compound	space group	theory	remark	result
ScB5As6	Amm2	DFT (LDA)	doubtful: it includes the strain energy of another functional's geometry	E_f 0.5 eV/atom
In6GaSb7	R3m	PET-OMAD-S (machine-learned potential)	-	GH 21.38 GPa; Hill Young's modulus EH 55.05 GPa; elastic tensor component C11 75.34 GPa; elastic tensor component C12 27.42 GPa; elastic tensor component C13 25.65 GPa; elastic tensor component C33 80.47 GPa